{"compound": "m-HfO2", "system": "C-W pair (C_O–W_Hf), defect charge -2, spin quantum number 1, O lattice site coordinated to 4 Hf, ⟨d⟩ = 2.20 Å, point symmetry approx. C1", "method": "r2SCAN on HSE06 geometries", "net spin on all the C atoms [electrons]": 0.09, "net spin on all the Hf atoms [electrons]": 0.19, "net spin on all the O atoms [electrons]": 0.38, "net spin on all the W atoms [electrons]": 1.34}